Simulation summary

Formula & Symmetry & Case & Method & Remark & Density of states within about 0.4 eV of the Fermi level [states/eV per atom] \\
\hline
TiCu2Al & Fm-3m & - & HISS & - & 0.301 \\
Sr2AgGa3Ge4 & P-4m2 & neutral Ga interstitial, 30-atom cell & BEEF-vdW & - & 0.307 \\
TiW$_2$NbSe$_8$ (titanium tungsten niobium selenide) & P$\bar{6}$m2 & Ta replacing W, 1/8 substitution & hybrid DFT (HSE06) & doubtful: the cells may differ in a second way, such as a distortion that only some of them made, so their differences needn't come from the stated change & 0.278 \\
ScTiP (scandium titanium phosphide) & P4/nmm & neutral Ti-on-P antisite defect, 48-site supercell & r²SCAN+D3(BJ) & - & 0.791 \\